Ge-substituted Pbca Hf0.5Zr0.5O2 (antipolar orthorhombic), Ge/(all cations) = 6.25%, -3% biaxial strain relative to the polar phase's (001) plane, lowest-energy orientation for this phase, one Hf15Zr15Ge2O64 SQS cell / r²SCAN (remark: not checked against measurements) / shortest edge of the pseudocubic cell: 4.878 Å / middle edge of the pseudocubic cell: 5.143 Å / longest edge of the pseudocubic cell: 5.251 Å
antipolar orthorhombic (Pbca) Hf0.5Zr0.5O2 with Y on 6.25% of the cation sites and compensating vacancies on 1.56% of the O sites, clamped to the polar phase's (111) plane at +1% biaxial strain, in its own lowest orientation, one quasi-random Hf15Zr15Y2O63 cell / r2SCAN+rVV10 (remark: not checked against measurements) / shortest edge of the pseudocubic cell: 5.056 Å / middle edge of the pseudocubic cell: 5.114 Å / longest edge of the pseudocubic cell: 5.271 Å